We ran r2SCAN on a neutral zirconium vacancy in Zr4ScN5 (I4/m, no. 87) (under zirconium-rich conditions) and found that its E_f (unrelaxed) is 4.06 eV and its total magnetic moment change ΔM is 0.0 μB. When a neutral vanadium vacancy in VNbO5 (Pnma, no. 62) (under vanadium-rich conditions) is calculated with r2SCAN, the E_f (unrelaxed) is 17.51 eV and the total magnetic moment change ΔM is 1 μB.